DFT results

With rev-vdW-DF2//r2SCAN+rVV10, we obtain for bare Si(111)-(2×2) with adatoms and rest atoms, with adsorbed SiCl4 (molecular adsorption, coverage 0.65 nm⁻²) (remark: the same calculation in r2SCAN+rVV10 missed its lab check; at best metastable, as a reacted form is lower in r2SCAN+rVV10) an adsorption energy (negative if bound) of -0.49 eV.